vanadium disilicide (P6222), O bound to the V vacancy, O coordinated by 3 Si; DFT-r2SCAN; nearest O–Si separation 1.74 angstrom; off-center displacement of O from the vacancy at the nearest ideal V site 1.24 angstrom
bilayer of GaSe-type GaInS2 (S-Ga-In-S from the bottom) on GaSe-type GaInS2 (S-In-Ga-S from the bottom) midway between AbbA BccB and AbbA CaaC stacking, stacking notation starts at the bottom, capitals mark anions; HSE06-D3(BJ) on r²SCAN+rVV10 geometries (remark: not checked against measurements; sensitive to the layer spacing, which this method didn't relax); total energy relative to the AbbA BccB-stacked bilayer 22.69 meV per unit cell